We ran HSE06 on Fe substituting for Sn in La2Sn2O7 in Fd-3m (1 in 8) and found that its lattice parameter a is 10.66 Å, its average distance from the dopant site to its 6 nearest neighbors is 1.988 Å and its per-atom volume change ΔV/V0 is -1.156 %.
When PdAg4Zn5 in P4/mmm is calculated with r²SCAN, the lattice parameter a is 3.123 Å, the c is 15.56 Å, the calculated density is 9.457 g cm⁻³, the average nearest-neighbour interatomic distance is 2.690 Å and the shortest interatomic distance is 2.628 Å.
We ran r²SCAN on CrAuSe₄ in P2/m and found that its lattice parameter a is 5.087 Å, its lattice parameter b is 3.715 Å and its c is 7.200 Å.
We ran r²SCAN on Ti2WIn in P4/mmm and found that its lattice parameter a is 3.294 Å and its c is 6.417 Å.
When C_Si in thortveitite-type scandium disilicate (site fraction 1/6) is calculated with HSE06, the lattice parameter a is 6.461 Å, the lattice parameter b is 8.457 Å, the c is 4.600 Å, the average distance from the dopant site to its 4 nearest neighbors is 1.402 Å and the per-atom volume change ΔV/V0 is -2.958 %.
When Te_Ta in β-TaNO in P2₁/c (6.25% Te-doped) is calculated with r²SCAN, the lattice parameter a is 4.988 Å, the lattice parameter b is 5.045 Å, the c is 5.199 Å, the average distance from the dopant site to its 7 nearest neighbors is 2.135 Å and the per-atom volume change ΔV/V0 is 0.817 %.
We ran r²SCAN on W substituting for Ta (site 3 of 3) in Ta5V2C7 in R-3m (6.67% W) and found that its lattice parameter a is 3.107 Å, its c is 52.74 Å, its average distance from the dopant site to its 6 nearest neighbors is 2.185 Å and its per-atom volume change ΔV/V0 is -0.365 %.
When Ag_Bi (6-fold site) in triclinic bismuth niobate (site fraction 1/4) is calculated with HSE06, the lattice parameter a is 5.469 Å, the lattice parameter b is 7.935 Å, the c is 7.652 Å, the average distance from the dopant site to its 6 nearest neighbors is 2.287 Å and the per-atom volume change ΔV/V0 is -2.182 %.
We ran r²SCAN on Cd substituting for Cu in MgCu2SnTe4 in P-42m (6.25% Cd) and found that its lattice parameter a is 6.244 Å, its c is 6.232 Å, its average distance from the dopant site to its 4 nearest neighbors is 2.826 Å and its per-atom volume change ΔV/V0 is 1.345 %.
When P_As in Ni₅SiAs in P4/mmm (site fraction 1/4) is calculated with r²SCAN, the lattice parameter a is 3.588 Å, the c is 6.205 Å, the average distance from the dopant site to its 8 nearest neighbors is 2.262 Å and the per-atom volume change ΔV/V0 is -1.395 %.
We ran r²SCAN on Cu₈GaGe₂ in Immm and found that its lattice parameter a is 3.896 Å, its lattice parameter b is 6.302 Å, its c is 11.53 Å, its calculated density is 8.484 g cm⁻³, its average nearest-neighbour interatomic distance is 2.471 Å and its average distance from Ge to its 10 nearest neighbors is 2.524 Å.
We ran r²SCAN on AgCu₂BiF₈ in I422 and found that its lattice parameter a is 5.547 Å and its c is 10.47 Å.
When titanium arsenide in P2₁3 is calculated with r²SCAN, the lattice parameter a is 5.038 Å, the calculated density is 6.377 g cm⁻³, the average nearest-neighbour interatomic distance is 2.630 Å and the shortest interatomic distance is 2.630 Å.
We ran HSE06 on KHTeOF₄ in P2₁ and found that its lattice parameter a is 4.987 Å, its lattice parameter b is 7.000 Å and its c is 7.817 Å.
When barium trisulfide in Aea2 is calculated with HSE06, the lattice parameter a is 7.094 Å, the lattice parameter b is 8.555 Å, the c is 7.620 Å, the calculated density is 3.353 g cm⁻³, the average nearest-neighbour interatomic distance is 2.336 Å and the shortest interatomic distance is 2.068 Å. As measured, BaS3 (P-421m) has a density of 3.94 g/cm³ (single crystal, X-ray density, X-ray diffraction).
When Sn_Al (site 5 of 6) in Al₃P₂As in Pm (site fraction 1/12) is calculated with r²SCAN, the lattice parameter a is 6.840 Å, the lattice parameter b is 3.935 Å, the c is 9.677 Å, the average distance from the dopant site to its 4 nearest neighbors is 2.584 Å and the per-atom volume change ΔV/V0 is 1.898 %.